a free-standing (101) film of 6 cation layers cut from tetragonal (P42/nmc) Hf0.5Zr0.5O2 (indexed on a 3.6 × 3.6 × 5.2 Å cell, Hf and Zr in alternate planes, with 2 H2O taken up on each face, doped with 1 Ti for Hf per 45 Å² cell, dopants in the middle layers) was studied in r2SCAN+rVV10 (remark: not checked against measurements; the doped film is only metastable; sensitive to the arrangement of H), where its mean change on doping in the bond vectors of cation layer 1, counted from the face with the higher vacuum level before doping equals 0.03 Å, its mean change on doping in the bond vectors of cation layer 2, counted from the face with the higher vacuum level before doping equals 0.08 Å, its mean change on doping in the bond vectors of cation layer 3, counted from the face with the higher vacuum level before doping equals 0.14 Å, its mean change on doping in the bond vectors of cation layer 4, counted from the face with the higher vacuum level before doping equals 0.09 Å, its mean change on doping in the bond vectors of cation layer 5, counted from the face with the higher vacuum level before doping equals 0.03 Å and its mean change on doping in the bond vectors of cation layer 6, counted from the face with the higher vacuum level before doping equals 0.04 Å.
An O atom (bonded to 2 In and 1 Zn at 2.03 to 2.11 Å) in a-In-Zn-O (cation ratio In:Zn = 2:1) (no defects, quench #3) was studied in HSE06 on r2SCAN geometries (remark: such values missed their lab check; a learned potential made the glass), where its ¹⁷O C_Q equals 5.53 MHz.
Within DFT (PBEsol), the band of the wag of GeH2 bonded to Ge (mixed with the rock of GeH2 bonded to Ge; the lower in wavenumber of 2 such; one mode per cell) at the reacting site after the step Ge2H6(g) → Ge2H5* + H* (at the two atoms of one dimer (bare Ge and bare Ge)) on bare Si(001)-2×1 (2.4 nm² surface cell) (remark: not checked against measurements; the product may have lower forms) is found to have an absolute IR intensity A per cell (E-field perpendicular to the surface) of 12 km/mol.
Within HISS, Ru on the Ti site in tetragonal SrTiO3 (total magnetization (μB): 1 for q = -1, 0 for q = -2) (remark: the carrier changes its orbital on the way; depends on the cell's size; may include a distortion of the host itself; such barriers missed their lab check, and real ones can be far lower) is found to have a classical electron-capture energy barrier from the crossing of the configuration-coordinate curves, initial charge -1 of 0.00 eV, a Marcus barrier height for electron trapping at the defect with charge -1 of 0.00 eV and an activation barrier for capture of a hole at charge -2, Marcus model of 2.28 eV.
Within r2SCAN+rVV10, Bi on the Se site in 3R-InSe (Wyckoff 3a site, 3-fold coordinated by In, mean neighbour distance 2.65 Å) is found to have a net atomic charge of Bi from Bader analysis, defect charge state 0 of -0.13 e and a net atomic charge of Bi from Bader analysis, defect charge state -1 of -0.17 e.
Within optB86b-vdW on r2SCAN geometries, Nb on the Zr site in ZrC (space group Fm-3m) (rich limits from the elemental reference phases or the onset of spontaneous vacancy formation, neglecting secondary compound phases) (remark: not checked against measurements) is found to have a heat of solution of bulk niobium at the Zr-rich limit of -0.32 eV and a heat of solution of bulk niobium at the C-rich limit of -1.51 eV.
Interstitial Ni in Ni2Si (space group Pnma) (Ni-Ni dumbbell on Ni's site, oriented about ⟨010⟩) was studied in PBEsol + dilute-defect thermodynamics with r2SCAN vibrations (remark: not checked against measurements), where its lg cd at thermal equilibrium, 400 °C, stoichiometric material, cd per lattice site equals -23.1, its log10 of the equilibrium defect concentration per lattice site at 400 °C with 0.2 at.% excess Ni equals -21.5 and its log10 of the equilibrium defect concentration per lattice site at 400 °C with 0.2 at.% excess Si equals -27.5.
An O atom (bonded to 2 In and 1 Ga; 2.78 Å from the defect) at an O vacancy with one H 2.7 Å away (charge -1; as H on metal; the missing O was bonded to 1 In and 2 Ga; the metals nearest to the vacant site are Ga at 0.8 Å, In at 2.3 Å, Ga at 2.8 Å, Ga at 3.2 Å and Ga at 3.5 Å) in a-In-Ga-O (cation ratio In:Ga = 1:2) was studied in HSE06 on r2SCAN geometries (remark: such values missed their lab check; a learned potential made the glass; metals trap two of the electrons, and in HSE06 such forms are almost never as stable as charge +1), where its ¹⁷O C_Q equals 6.23 MHz.
Within PBEsol on HSE06 geometries, Ge on Si's site next to interstitial Na in α-quartz SiO2 (space group P3221) (charge 0, spin 1/2, about C1 symmetry, nucleus: Ge with 4 O at 1.82 to 1.91 Å, part of the defect and with the most spin) (remark: this charge is never the stable one) is found to have an e²qQ/h of ⁷³Ge of -40.4 MHz and an atomic spin population (Voronoi partitioning) of 0.471 electrons.
Within DFT (r2SCAN), the Σ3 (111)[1-10] symmetric tilt grain boundary in fluorite CoSi2 (pulled along its normal at 0 K with the lateral lattice held, 30-site bicrystal 3.8 Å across at its narrowest with boundaries 15 Å apart, 450 eV cutoff) (remark: a lower structure of the boundary may exist; the cell has a further fault beside this boundary) is found to have a mean lateral stress at the highest normal stress, tension positive of 9.2 GPa and a tangential stress on the boundary plane at the peak normal stress of 0.0 GPa.
Within r2SCAN+rVV10//rev-vdW-DF2, the reaction NiCp(NO)* → Ni(NO)* + (Cp)* on Ni/Si-terminated NiSi(111) precovered with 5.2 Cl per nm² (supercell area of 1.16 nm²) (remark: the same calculation in rev-vdW-DF2 missed its lab check on clean surfaces' barriers; the layer rearranges into a higher form than its reference, and a lower one may exist; the saddle has no imaginary mode on a rigid slab; the surface itself rearranges; the search may have missed a lower arrangement of the layer; a lower path may have been missed; DFT didn't follow the whole path) is found to have an Ea from the adsorbed reactant of 2.16 eV.
Al diffusion along the coincidence interface between Rh (111) and the (0001) face of β-Si3N4 (25:3 coincidence cell, rotation angle 30°, Si3N4 strained by 2% and 2%) was studied in DFT (r2SCAN) (remark: this method missed its lab check; an idealized interface), where its E_segr vs the solute in its ground-state site in bulk Rh (<0 = bound) equals -0.36 eV.
A C atom (bonded to N and 3 C; C-N 1.47 Å, C-C 1.53 Å) of intact adsorbed SiH2(NHtBu)2 on amorphous InGaZnO4 with 6.9 OH per nm² (coverage 0.43 per nm²) was studied in r2SCAN ΔSCF on r2SCAN+rVV10 geometries (remark: its lab check passed, but had no case like this; one small patch, and a learned potential made the glass; the surface is metastable, as it has a lower form; a bond of the surface opens), where its binding energy Eb of the carbon 1s level with respect to the vacuum level of the surface without adsorbates (calibrated to one measured line) equals 290.53 eV.
The complex formed by Y on the Zr site and Cl on the O site in monoclinic ZrO2 (space group P2_1/c) (charge-state-specific ground-state geometry) was studied in DD-r2SCAN (remark: not checked against measurements), where its acceptor ionization energy (0/-1) equals 5.41 eV, its pressure dependence of the (0/-1) level above EV, d(ET − EV)/dP equals 23 meV/GPa and its d[EC − ε(0/-1)]/dP equals -21 meV/GPa.
the formation of [Ge(C9H6NO)(OH)4]⁻ and H2O from [Ge(OH)5]⁻ and C9H7NO in aqueous media (ligand, in any protonation state: 8-hydroxyquinolinate) was studied in ωB97M-V/SMD//B3LYP-D4 with 12 explicit outer waters (remark: not checked against measurements, and ωB97M-V/SMD's mean absolute error on binding constants is 2.5 log units), where its logarithm of the equilibrium constant (log_10 K) at 25 °C equals 6.8 and its ΔrG⦵(25 °C) equals -38.9 kJ/mol.
Within r2SCAN+rVV10, initially bare 4H-SiC(11-20), after adsorbing 11.2 HCl per nm² (1.07 nm² cell) (remark: a rebuilt layer, which a real surface needn't reach; this method missed its lab check on level shifts) is found to have a highest occupied state of the slab's upper half relative to the vacuum level of -7.21 eV and a LUMO level of the upper half of the slab relative to vacuum of -3.79 eV.
Within HSE06 ΔSCF on r2SCAN+rVV10 geometries, a surface Hf atom (bonded to 3 O and 4 F, and to F of the adsorbate; 2.0 Å below the adsorbate-free surface's top heavy atom) beside reacted SF4 (split into F3S (with no bond to the surface) and F (on Hf)) on fluorinated monoclinic HfO2(-111), with 18.3 F per nm² (coverage 0.76 per nm²) (remark: its lab check passed, but had no case like this; the surface is metastable, as it has a lower form; other products may be lower; less sure for a transition metal in a compound) is found to have a Hf 4f7/2 BE shift from the substrate signal of 1.08 eV.
An O atom (bonded to 1 Ga and 3 Zn; to 1 Ga and 2 Zn without the defect; 3.22 Å from the defect) at interstitial H (charge -1; as H on metal; nearest metals Zn at 1.6 Å, Zn at 2.0 Å, Zn at 2.4 Å, Ga at 2.5 Å and Ga at 2.9 Å) in a-Ga-Zn-O (cation ratio Ga:Zn = 1:2) was studied in DFT (r2SCAN) (remark: not checked against measurements; a learned potential made the glass; usually not the lowest form at this charge; includes a lasting rearrangement of the glass; without the cell's charged background, about 0.2 eV higher per unit of positive charge; with the core hole its sign may differ), where its initial-state O 1s core-level binding energy shift relative to the O average in the defect-free film equals -0.58 eV and its initial-state chemical shift of the O 1s XPS binding energy from the same atom's defect-free value equals 0.03 eV.
Within rev-vdW-DF2 on r2SCAN+rVV10 geometries, the reaction Al-O + NH3 → Al-NH2 + H-O of one molecule with one Al-O bond in amorphous Al2SiO5 (at one 1.8 Å bond picked as typical, with the attacked Al bonded to 4 O, and the leaving O to 1 Si and 2 Al at angles of 92° and 138° to the bond) (remark: not checked against measurements; a learned potential made the glass; other bonds change too; the search is unsure in glasses with a metal) is found to have a ΔE(free molecule + empty glass → pre-reaction complex) of -0.04 eV.
Within rev-vdW-DF2, the atomic N adsorbate on the Sc-terminated ScSi (010) facet (axes c < a < b, the most weakly bound atom of an adsorbed layer of 10.3 N atoms/nm² (6 per cell), with the others left on the surface, most stable site) is found to have a N local vibrational mode (LVM) frequency, lowest of three, host frozen of 337 1/cm, a middle of the three vibrational frequencies of N (host atoms fixed) of 488 1/cm and a frozen-host frequency of the hardest of the three vibrational modes of the nitrogen atom of 643 1/cm.
rocksalt-structured GaN with 4.17% of its cation sites taken by Mg and 4.17% by Sn (relaxed lattice parameters and positions (zero stress), one Ga44Mg2Sn2N48 SQS, no configurational averaging) was studied in r2SCAN+rVV10, where its volume per cation site equals 18.95 Å^3.
Within transition-state theory on PBEsol with r2SCAN+rVV10's prefactor, an adsorbed Ti monomer on W(110) stretched biaxially by 1.5% (remark: not checked against measurements) is found to have a hopping rate per path in the easiest direction at 25 °C of 16000 s⁻¹, a hopping rate per path in the easiest direction at 100 °C of 720000 s⁻¹, a hopping rate per path in the easiest direction at 250 °C of 5.7e+07 s⁻¹ and a hopping rate per path in the easiest direction at 400 °C of 6.4e+08 s⁻¹.
the gas-phase ion-pair formation e⁻ + ZnCpMe → ZnCp⁺ + CH3⁻ + e⁻ was studied in CCSD(T)//ωB97X-D3(BJ) (remark: not checked against measurements), where its thermochemical threshold at 0 K equals 10.55 eV.
gaseous AlH2Cl (name: chlorodihydridoaluminium) was studied in G0W0@ωB97X-D3(BJ)//ωB97X-D3(BJ) (remark: not checked against measurements), where its electron binding energy of occupied level 2, numbered downward from the highest with degenerate levels taken together equals 12.4 eV, its electron binding energy of occupied level 3, numbered downward from the highest with degenerate levels taken together equals 12.8 eV, its electron binding energy of occupied level 4, numbered downward from the highest with degenerate levels taken together equals 15.4 eV and its electron binding energy of occupied level 5, numbered downward from the highest with degenerate levels taken together equals 25.0 eV.